Q: What does MEAM (force field) give for Co₅Pd₂ (space group C2/m)?
A: The bulk modulus is 228 GPa.

Q: What does HSE06 give for Bi on the Te site (next to 2 Hf and 1 Zr) in a sheet of HfZrS₂Te₂ (25% Bi) (remark: doubtful)?
A: The work function is 5.30 eV.

Task: estimate the r²SCAN result for MgTiPdIn (space group P4mm).
Answer: density of states within about 0.4 eV of the Fermi level 0.729 states/eV per atom

Task: estimate the r2SCAN+SOC result for the HfPd₆Zn₅ (0 1 0) surface (space group Cmmm) (18.1 Å film).
Answer: density of states within about 0.2 eV of the Fermi level 0.441 states/eV per atom